formula & space group & functional & result \\
\hline
AuInPt$_2$ & Cmmm & r²SCAN & D(E$_F$) with spin-orbit interaction 0.31 per eV per atom \\
Ba$_6$Te$_5$ & C2/m & r²SCAN+rVV10 & D(E$_F$) with spin-orbit interaction 0.48 per eV per atom \\
V3IrN & Cmcm & r²SCAN & D(E$_F$) with spin-orbit interaction 0.77 per eV per atom; binding energy per atom relative to free atoms (SOC included) 5.86 eV/atom \\
Sr2RhPt3 & R-3m & r²SCAN & D(E$_F$) with spin-orbit interaction 0.35 per eV per atom \\
AuBaCuP & P4/nmm & r²SCAN & D(E$_F$) with spin-orbit interaction 0.45 per eV per atom \\
Ni$_3$Pt$_2$Rh & P4/mmm & r²SCAN & D(E$_F$) with spin-orbit interaction 0.97 per eV per atom; binding energy per atom relative to free atoms (SOC included) 4.94 eV/atom \\
AuFe$_2$Ni & P4/mmm & r²SCAN & D(E$_F$) with spin-orbit interaction 0.43 per eV per atom \\
FeCoPt2 & P4/mmm & r²SCAN & D(E$_F$) with spin-orbit interaction 0.42 per eV per atom; binding energy per atom relative to free atoms (SOC included) 5.16 eV/atom \\
Y2MnPt3Ga4 & P-4m2 & r²SCAN & D(E$_F$) with spin-orbit interaction 0.54 per eV per atom \\
Au$_{12}$La$_2$Pd$_5$ & R-3m & r²SCAN & D(E$_F$) with spin-orbit interaction 0.35 per eV per atom \\
Co$_2$Ir$_2$Rh & Cmmm & r²SCAN & D(E$_F$) with spin-orbit interaction 1.06 per eV per atom; binding energy per atom relative to free atoms (SOC included) 5.42 eV/atom \\
IrMg$_4$Sn & P-1 & r²SCAN & D(E$_F$) with spin-orbit interaction 0.32 per eV per atom \\
B$_2$Ir$_3$Sr & P6/mmm & r²SCAN & D(E$_F$) with spin-orbit interaction 0.16 per eV per atom \\
AlIrPdZr & F-43m & r²SCAN & D(E$_F$) with spin-orbit interaction 0.51 per eV per atom \\
Cu$_5$S$_2$Te$_2$ & C2/m & r²SCAN & D(E$_F$) with spin-orbit interaction 0.40 per eV per atom \\
Ca$_3$In$_3$PtSn$_2$ & P-62m & r²SCAN & D(E$_F$) with spin-orbit interaction 0.26 per eV per atom \\
ordered Ba$_{0.5}$Sr$_{0.5}$Au$_2$ & P6/mmm & r²SCAN & D(E$_F$) with spin-orbit interaction 0.33 per eV per atom \\
Ba2RhAuZn6 & Fm-3m & r²SCAN & D(E$_F$) with spin-orbit interaction 0.39 per eV per atom \\
N$_4$Sb$_3$Th$_4$ & Amm2 & r²SCAN & D(E$_F$) with spin-orbit interaction 0.14 per eV per atom \\
CaCuMnTe$_3$ & P2$_1$/m & r²SCAN+rVV10 & D(E$_F$) with spin-orbit interaction 0.36 per eV per atom \\
GdInIr & P-62m & r²SCAN & D(E$_F$) with spin-orbit interaction 0.66 per eV per atom \\
Pd3VTe8 & C2/m & r²SCAN+rVV10 & D(E$_F$) with spin-orbit interaction 0.46 per eV per atom \\
Ir$_3$NiSi$_4$Zr$_2$ & P-4m2 & r²SCAN & D(E$_F$) with spin-orbit interaction 0.47 per eV per atom; binding energy per atom relative to free atoms (SOC included) 6.28 eV/atom \\
SiTaY & I4/mmm & r²SCAN & D(E$_F$) with spin-orbit interaction 0.56 per eV per atom; binding energy per atom relative to free atoms (SOC included) 6.06 eV/atom \\
Au$_4$BiPd$_5$ & P4/mmm & r²SCAN & D(E$_F$) with spin-orbit interaction 0.34 per eV per atom \\
AgCdO$_4$Pb & Imma & r²SCAN & D(E$_F$) with spin-orbit interaction 0.06 per eV per atom \\
Bi$_2$Ca$_4$Sb & I-42d & r²SCAN+rVV10 & D(E$_F$) with spin-orbit interaction 0.43 per eV per atom \\
Al$_2$CaIr$_2$ & P4/nmm & r²SCAN & D(E$_F$) with spin-orbit interaction 0.32 per eV per atom; binding energy per atom relative to free atoms (SOC included) 5.22 eV/atom \\
CuGe$_2$PtY & I-4m2 & r²SCAN & D(E$_F$) with spin-orbit interaction 0.33 per eV per atom \\
Cu$_2$F$_9$PdTl$_3$ & P-3m1 & r²SCAN & D(E$_F$) with spin-orbit interaction 0.19 per eV per atom \\
Sc4SnC2S & P-6m2 & r²SCAN & D(E$_F$) with spin-orbit interaction 0.19 per eV per atom \\
IrZr$_5$ & C2/m & r²SCAN & D(E$_F$) with spin-orbit interaction 1.13 per eV per atom; binding energy per atom relative to free atoms (SOC included) 6.03 eV/atom \\